Formula	Space group	System	Method	Remark	Result
MgZnGa2Al2Te2Se6	P2	-	hybrid DFT (HSE06)	-	calculated direct gap E$_g$^dir 2.45 eV; calculated band gap with SOC 2.31 eV
KAcTe2	Fd-3m	-	hybrid DFT (HSE06)	-	calculated bandgap 2.41 eV
Ti$_2$HfO$_6$	No. 12	-	hybrid DFT (HSE06)	-	calculated bandgap 4.05 eV
Sc3GeN3	Cm	no spin	DFT (r2SCAN)	-	crystal density 4.40 g/cm3; cohesive energy 5.96 eV/atom; Fermi-level density of states 0.105 per eV per atom
Cs2Cu3O4	R-3m	-	r2SCAN+U+rVV10	the magnetic order is undecided	max. atomic moment 0.58 Bohr magnetons; μ$_{0M}$ 0.22 T; energy change from FM to the most stable non-FM ordering 0.0 meV per magnetic atom
Zr$_4$LaC$_2$N$_3$	No. 166	-	DFT (PBEsol)	-	elastic shear modulus 156 GPa; tensile modulus 381 GPa
Ga$_3$NiLa	No. 51	no spin	DFT (r2SCAN)	-	crystal density 7.06 g/cm3; cohesive energy 3.97 eV/atom; Fermi-level density of states 0.565 per eV per atom
Nd$_3$SiTe$_2$	No. 71	-	r2SCAN+rVV10	-	E$_f$ -1.48 eV/atom